DFT results

InGa$_{2}$As$_{3}$ [No. 21], at the lattice parameters of InGa$_{2}$P$_{3}$ by MN12-SX -> theoretical E$_{g}$ (direct) 1.432 eV
Sr$_{3}$ZnN$_{2}$O [No. 123] by LAK -> theoretical E$_{g}$ (direct) 1.500 eV
Sn$_{2}$PtS$_{5}$Se [No. 156] by optB88-vdW -> theoretical E$_{g}$ (direct) 1.157 eV
SnPb$_{2}$O$_{4}$ [No. 1], under biaxial strain of +3% in the (001) plane by PBE0 -> theoretical E$_{g}$ (direct) 3.513 eV